First-principles data

* Co2Ti3Ge4 (C2/m, monoclinic): DFT-r2SCAN average volume per atom 14.6 A^3/atom
* HfTi3Mn2 (P4/mmm, tetragonal): BEEF-vdW average volume per atom 15.4 A^3/atom
* MgAs2 (Pna2_1, orthorhombic): MACE-MPA-0 (machine-learned potential) average volume per atom 27.6 A^3/atom
* CaMgGe (Pnma, orthorhombic): HSE03+SOC average volume per atom 23.4 A^3/atom
* Lu2Sc2InN5 (C2): MACE-MPA-0 (machine-learned potential) average volume per atom 12.4 A^3/atom
* Mn3V9Si4 (Pm-3m, cubic): MACE-MPA-0 (machine-learned potential) average volume per atom 12.3 A^3/atom
* Sc2GeTe (P6_3/mmc, hexagonal): MACE-MPA-0 (machine-learned potential) average volume per atom 23.4 A^3/atom
* TlAg3Al2F10 (Pmm2, orthorhombic): rev-vdW-DF2 average volume per atom 15.8 A^3/atom